First-principles data

* TcSrO3, (110) slab, thickness: approx. 10 Å, indexing: ordered cell, substitution: Se for outermost O: r2SCAN meta-GGA VBM depth below vacuum 4.56 eV
* zinc-blende aluminium arsenide(1 1 0) slab (space group F-43m, no. 216), 12.1 Å thin film: DFT (PBEsol) VBM depth below vacuum 5.36 eV [measured: AlAs (F-43m): ionisation energy 6 eV]
* AuSbS2(1 0 0) slab (space group P-1, no. 2), 10.7 Å thin film: HSE06 hybrid DFT VBM depth below vacuum 6.18 eV
* BiSb5Se6Te3 (space group Cm), sheet, 1 layer: DFT-LDA VBM depth below vacuum 5.58 eV
* OsCs2O2Cl4(1 0 0) slab (space group I4/mmm, no. 139), 7.2 Å thin film: DFT (PBEsol) VBM depth below vacuum 5.80 eV
* Bi2Se2Te, sheet: DFT (PBEsol) (remark: doubtful) VBM depth below vacuum 5.44 eV
* Lu2S2Te (space group Immm), (010) surface, 5.2 Å film: DFT-LDA VBM depth below vacuum 5.88 eV
* Mg3BN3 (magnesium boronitride) (space group P4/mmm, no. 123), (1 1 0)-oriented surface, 6.5 Å thin film: optB88-vdW VBM depth below vacuum 4.04 eV
* SmCsS2(11-20) slab (space group R-3m, no. 166), 4.2 Å thin film: r2SCAN meta-GGA VBM depth below vacuum 4.92 eV
* Tl2ZnF4 (space group I4/mmm), (001) surface, 20.7 Å film: WC VBM depth below vacuum 5.90 eV
* PtS2 (platinum disulphide) (space group Pbca, no. 61), two-dimensional (2D) nanosheet, 4-layer: TPSS VBM depth below vacuum 5.21 eV
* Ga2In2P3As(0 1 0) slab (space group Cm, no. 8), 4.0 Å thin film: HISS VBM depth below vacuum 6.30 eV